Computed values

r²SCAN+rVV10 predicts that Co$_{6}$C$_{13}$O$_{12}$S$_{2}$ [Cc] has an E$_{f}$ of -0.56 eV/atom.